compound & symmetry & functional & result \\
\hline
hexagonal BaCl$_{2}$ & - & at 0 K, r2SCAN+rVV10 & max. clamped EO coefficient r$_{ij}$ 0.22 pm/V; highest clamped EO figure of merit n³r 1.2 pm/V; maximum clamped electro-optic figure of merit n³r/ε (ε along the field) 0.14 pm/V \\
Ruddlesden–Popper Cs$_{2}$PbI$_{2}$Cl$_{2}$ & - & at 0 K, the Pockels tensor & max. clamped EO coefficient r$_{ij}$ 0.00 pm/V; maximum clamped n³r/ε (ε along the applied field) 0.00 pm/V; maximum clamped electro-optic figure of merit n³r 0.0 pm/V \\
K$_{3}$AsSeS$_{3}$ & R3c & at 0 K, r2SCAN & max. clamped EO coefficient r$_{ij}$ 6.61 pm/V; highest clamped EO figure of merit n³r 48.8 pm/V; maximum clamped n³r/ε (ε along the applied field) 6.25 pm/V \\
NaRhPbH$_{6}$ & F$\bar{4}$3m & at 0 K, r2SCAN & max. clamped EO coefficient r$_{ij}$ 25.99 pm/V; maximum clamped electro-optic figure of merit n³r 331.7 pm/V; maximum clamped n³r/ε (ε along the applied field) 13.42 pm/V \\